Computed values

At the r²SCAN+U level, Pb2TiO4 (space group P42/mbc) shows a formation energy of -2.19 eV/atom. According to r2SCAN, Hf2TaAl (space group Cmcm) has a formation energy of -0.20 eV/atom. At the r²SCAN+U level, the potassium nickel oxide KNiO2 (space group P-1) shows a formation energy of -1.27 eV/atom. At the HSEsol level, Be4TeO7 (space group P63mc) shows a formation energy of -2.33 eV/atom. At the r2SCAN level, Rb4Si5O12 (space group P42/n) shows a formation energy of -2.78 eV/atom. According to HSE06, ordered PtSe0.5S0.5 (space group P-4m2) has a formation energy of -0.55 eV/atom. At the r2SCAN level, the iron gallium telluride Fe6GaTe6 (space group Fmmm) shows a formation energy of -0.07 eV/atom. At the r2SCAN level, the beryllium nickel oxide Be2NiO3 (space group P42/mmc) shows a formation energy of -2.30 eV/atom. At the r2SCAN level, ordered Ga0.5Al0.5F3 (space group C2/m) shows a formation energy of -3.37 eV/atom. According to r²SCAN+rVV10, AgBi5Te2 (space group P-3m1) has a formation energy of -0.09 eV/atom. At the r²SCAN+rVV10 level, SnS2 (space group Fd-3m) shows a formation energy of -0.52 eV/atom. Experiment gives SnS2 (P-3m1) a formation enthalpy of -167.4 kJ/mol (298 K). According to r2SCAN, SnNb2O6 (space group C2/c) has a formation energy of -2.59 eV/atom. According to r²SCAN+rVV10, the lutetium silver magnesium sulfide LuAgMg2S4 (space group Cmmm) has a formation energy of -1.56 eV/atom. According to r²SCAN+rVV10, the sodium lithium phosphide NaLi2P (space group Fm-3m) has a formation energy of -0.66 eV/atom. According to r2SCAN, ordered Hf0.125Zr0.875N (space group Fm-3m) has a formation energy of -1.94 eV/atom. At the r²SCAN+rVV10 level, FrLuO2 (space group Pbca) shows a formation energy of -2.86 eV/atom. At the r2SCAN level, intermetallic Hf4Ni3CuSn4 (space group P-43m) shows a formation energy of -0.58 eV/atom. At the r²SCAN+D4 level, the scandium zirconium nitride Sc2ZrN2 (space group P-3m1) shows a formation energy of -1.75 eV/atom. At the r²SCAN+rVV10 level, the lead copper scandium telluride PbCuScTe3 (space group Cmcm) shows a formation energy of -0.76 eV/atom. At the r²SCAN+rVV10 level, CdTe2 (space group Pa-3) shows a formation energy of -0.30 eV/atom. At the r2SCAN level, Sr12Sn4OS15 (space group I-43m) shows a formation energy of -1.97 eV/atom. At the r²SCAN+rVV10 level, the magnesium aluminum selenide MgAl2Se4 (space group R-3m) shows a formation energy of -1.13 eV/atom. According to r²SCAN+rVV10, Ba3SnS4 (space group R3m) has a formation energy of -1.98 eV/atom. At the r2SCAN level, hexagonal Gd2O3 shows a formation energy of -3.69 eV/atom. Experimentally, Gd2O3 (Ia-3) has a formation enthalpy of -1819.6 kJ/mol (298.15 K).